Computed values

CsV₂O₅ [P4/n, #85]
functional: r2SCAN+U
formation energy from the elements: -2.43 eV/atom